{"formula": "O-deficient orthorhombic Pca2_1 Hf0.5Zr0.5O2 with uncompensated vacancies on 1.56% of the O sites", "case": "+2% biaxial strain relative to the polar phase's (001) plane, lowest-energy orientation for this phase, one Hf16Zr16O63 SQS cell", "xc": "r2SCAN", "remark": "not checked against measurements", "minimum pseudocubic lattice parameter [Å]": 4.993, "median of the three pseudocubic lattice parameters [Å]": 5.153, "maximum pseudocubic lattice parameter [Å]": 5.369}
{"formula": "amorphous In-Zn-O with In:Zn = 5:1", "case": "O atom (bonded to 3 In and 1 Zn; 2.40 Å from the defect) at interstitial H (charge -1; as H on metal; nearest metals In at 1.9 Å, In at 1.9 Å, In at 2.3 Å, In at 3.0 Å and Zn at 3.6 Å)", "xc": "HSE06 on r²SCAN geometries", "remark": "such values missed their lab check; a learned potential made the glass; usually not the lowest form at this charge", "¹⁷O C_Q [MHz]": -2.41}